Simulation summary

At the PBEsol on HSE06 geometries level, an Ir substitutional on Sn in rutile SnO2 (charge +1, spin 1, about D2h symmetry, nucleus: Sn with 6 O at 2.06 to 2.12 Å, 3.73 Å from the atom with the most spin, mean of 4 alike) (remark: the isotropic part lacks core polarization) shows an isotropic ¹¹⁹Sn hyperfine coupling a of 16.0 MHz and an axial ¹¹⁹Sn hyperfine coupling b (A∥ = a + 2b) of 0.42 MHz.
At the HSE06 level, a defect pair of a Sn substitutional on Ga and an As-on-Ga antisite defect in GaAs (charge 0, spin 1/2, about Cs symmetry, nucleus: Sn with 4 As at 2.57 to 2.61 Å, part of the defect, 4.87 Å from the atom with the most spin) (remark: rough, as it's sensitive to the k-mesh; the isotropic part lacks core polarization) shows an isotropic ¹¹⁹Sn hyperfine coupling a of 4.49 MHz and an axial ¹¹⁹Sn hyperfine coupling b (A∥ = a + 2b) of -2.56 MHz.